| Crystal | Symmetry | Case | Method | Result |
|---|---|---|---|---|
| orthorhombic Sc2NbB5(1 3 1) surface | Cmcm, No. 63 | - | r²SCAN | surface formation energy 2.7 J/m2 |
| monoclinic Cd2Sn2SbP3 | C2, No. 5 | - | r2SCAN+rVV10 | mean atomic volume 27 Å^3/atom |
| trigonal TiMo2(21-30) surface | P-3m1, No. 164 | - | r2SCAN+rVV10 | work function 4.3 eV |
| delafossite CuAlO2 | R-3m, No. 166 | temperature: 300 | r2SCAN+U | four-phonon contribution to the total scattering rate of heat-carrying phonons at 300 K (BTE, r2SCAN+U) 9.4 %; thermal-conductivity-weighted median phonon mean free path Λ50 at 300 K (Boltzmann transport, r2SCAN with Hubbard U) 75.3 nm |